Computed values

## HfF4(100) with one added HfF4 unit, reaction HfI2* + F* + HI(g) → HfI3* + HF(g) at the added Hf atom (originally bonded to 6 F), 1.52 nm² cell
rev-vdW-DF2//r²SCAN+rVV10 results
remark: not checked against measurements
ligand uptake energy (negative = exothermic): 0.48 eV

## α-AlF3(01-12) at its sixfold site, reaction Al* + F* + CF3COOH(g) → Al(CF3COO)* + HF(g) at a top Al atom (originally bonded to 6 F), 1.92 nm² cell
r²SCAN+rVV10 results
remark: not checked against measurements
ligand uptake energy (negative = exothermic): -1.06 eV

## bare bixbyite In<sub>2</sub>O<sub>3</sub>(111) surface, reaction In(Me2amd)* + H(Me2amd)(g) → In(Me2amd)2* + H* (on O) (Me2amd = N,N'-dimethylacetamidinate) at a top In atom (originally bonded to 5 O), 1.78 nm² cell
r²SCAN+rVV10 results
remark: not checked against measurements; a state may be metastable
ligand uptake energy (negative = exothermic): -0.24 eV

## clean (101) surface of anatase TiO<sub>2</sub>, reaction Ti(CH3COO)2* + CH3COOH(g) → Ti(CH3COO)3* + H* (on O) at a top Ti atom (originally bonded to 5 O), 1.55 nm² cell
RPBE//r²SCAN+rVV10 results
remark: not checked against measurements; a state may be metastable
ligand uptake energy (negative = exothermic): 0.25 eV

## clean Cu<sub>2</sub>O(111), reaction CuCl(py)* + pyridine(g) → CuCl(py)2* (py = pyridine) at a top Cu atom (originally bonded to 1 O), 1.24 nm² cell
HSE06-D3(BJ)//r²SCAN+rVV10 results
remark: not checked against measurements; another spin state is close in energy; crowded by its periodic images; its electronic state is in doubt
ligand uptake energy (negative = exothermic): -1.31 eV

## F-terminated m-HfO<sub>2</sub>(-111) (18.3 F nm⁻²), reaction HfCl3* + F* + HCl(g) → HfCl4* + HF(g) at a top Hf atom (originally bonded to 6 F; already out on the surface, 6.3 Å from its lattice site), in a rebuilt form of the surface, 1.31 nm² cell
rev-vdW-DF2//r²SCAN+rVV10 results
remark: not checked against measurements; a state may be metastable; includes a rearrangement of the surface; the surface has many rebuilt forms, and lower ones may exist; the surface is metastable, as it has a lower form
ligand uptake energy (negative = exothermic): 0.58 eV

## (110) ZnF<sub>2</sub> surface, reaction Zn* + F* + CH3COOH(g) → Zn(CH3COO)* + HF(g) at a top Zn atom (originally bonded to 5 F), 1.65 nm² cell
r²SCAN+rVV10 results
remark: not checked against measurements
ligand uptake energy (negative = exothermic): -0.71 eV

## NiF2(110), reaction Ni* + NH3(g) → Ni(NH3)* at a top Ni atom (originally bonded to 5 F), 1.20 nm² cell
rev-vdW-DF2//r²SCAN+rVV10 results
remark: not checked against measurements
ligand uptake energy (negative = exothermic): -1.73 eV